Calculated properties

Formula & System & Method & Remark & Result \\
\hline
substitutional F on the O site in amorphous Ga-Zn-O (Ga:Zn = 1:1) & charge -1, as a fluoride ion, with two electrons trapped near it, with F bonded to Zn at 2.03 Å, Ga at 2.11 Å, Ga at 2.27 Å & DFT-r2SCAN & a learned potential made the glass; the ion has left its site, so it's more like an interstitial near a neutral vacancy & highest harmonic vibrational frequency of the defect atoms (host fixed) 350 cm^-1; net charge on that F (Bader partitioning) -0.81 e \\
interstitial O in amorphous In-Zn-O with an In/Zn atomic ratio of 1/3 & charge -2, as an oxide ion, with O bonded to Zn at 1.92 Å, Zn at 1.97 Å, Zn at 2.01 Å, Zn at 2.40 Å & DFT-r2SCAN & a learned potential made the glass & highest harmonic vibrational frequency of the defect atoms (host fixed) 506 cm^-1; net charge on that O (Bader partitioning) -1.28 e \\
fluorine substituting for oxygen in amorphous InGaZnO$_4$ & charge state +1, fluoride ion, bond lengths F–Ga 1.98 Å, F–In 2.35 and 2.36 Å & DFT-r2SCAN & a learned potential made the glass & highest harmonic vibrational frequency of the defect atoms (host fixed) 361 cm^-1; net charge on that F (Bader partitioning) -0.80 e \\
substitutional F on the O site in amorphous In-Zn-O (In:Zn = 2:1) & q = +1, fluoride, d(F–In) = 2.14 Å, 2.31 Å, 2.46 Å & DFT-r2SCAN & a learned potential made the glass & highest harmonic vibrational frequency of the defect atoms (host fixed) 378 cm^-1; net charge on that F (Bader partitioning) -0.81 e \\
a-In-Ga-Zn-O (In:Ga:Zn = 5:1:6) containing an F_i defect & q = -1, fluoride, d(F–Zn) = 2.02 Å, d(F–In) = 2.05 Å & DFT-r2SCAN & a learned potential made the glass & highest harmonic vibrational frequency of the defect atoms (host fixed) 459 cm^-1; net charge on that F (Bader partitioning) -0.78 e \\